DFT results

* germanium-doped tetragonal-phase Hf$_{0.5}$Zr$_{0.5}$O$_{2}$ (P42/nmc), doping level 25% of cation sites, 0 GPa, Hf$_{12}$Zr$_{12}$Ge$_{8}$O$_{64}$ quasirandom supercell, single configuration: DFT-r2SCAN (remark: not checked against measurements; the tetragonal cell is distorted, and is tetragonal only on average) calculated band gap (counting any defect levels) 4.2 eV
* planar-constrained hexagonal h-Al$_{0.67}$Sc$_{0.33}$N with 16.7% of the cations replaced by Ga, +1% biaxial strain relative to the wurtzite phase's (0001) plane, one Al$_{24}$Sc$_{16}$Ga$_{8}$N$_{48}$ SQS cell: HSE06 on r2SCAN+rVV10 geometries (remark: this method missed its lab check) calculated band gap (counting any defect levels) 2.7 eV
* monoclinic (P21/c) HfO$_{2}$ with Al on 6.25% and Y on 6.25% of cation sites and compensating vacancies on 3.12% of O sites, 0 GPa, Hf$_{28}$Al$_{2}$Y$_{2}$O$_{62}$ quasirandom supercell, single configuration: HSE06 on r2SCAN+rVV10 geometries (remark: not checked against measurements) calculated band gap (counting any defect levels) 5.4 eV
* layered hexagonal (held flat) AlN with Er on 16.7% of the cation sites, stress-free, one quasi-random Al40Er8N48 cell: HSE06 on r2SCAN+rVV10 geometries (remark: this method missed its lab check; 4f levels left out) calculated band gap (counting any defect levels) 3.3 eV
* zinc blende Al$_{0.67}$Sc$_{0.33}$N doped with 12.5% La on the cation sites, 0 GPa, Al$_{26}$Sc$_{16}$La$_{6}$N$_{48}$ quasirandom supercell, single configuration: r2SCAN+rVV10 (remark: the same calculation in HSE06 missed its lab check) calculated band gap (counting any defect levels) 2.5 eV
* non-polar orthorhombic (Pbcn) HfO2 with Gd on 6.25% of the cation sites and Ta on 6.25% of the cation sites, stress-free, one quasi-random Hf28Gd2Ta2O64 cell: HSE06 on r2SCAN+rVV10 geometries (remark: not checked against measurements; 4f levels left out) calculated band gap (counting any defect levels) 5.9 eV
* coherent, periodic (111) multilayer of perovskite-phase SrTiO$_{3}$ and LaAlO$_{3}$, P1 phase, 3/1 stacking of cation planes, no applied stress: HSE06 on r2SCAN+rVV10 geometries (remark: not checked against measurements) calculated band gap 4.0 eV
* monoclinic (P21/c) ZrO$_{2}$ with La on 12.5% and Si on 6.25% of cation sites and compensating vacancies on 3.12% of O sites, 0 GPa, Zr$_{26}$La$_{4}$Si$_{2}$O$_{62}$ quasirandom supercell, single configuration: DFT-HSE06 (remark: not checked against measurements) calculated band gap (counting any defect levels) 5.2 eV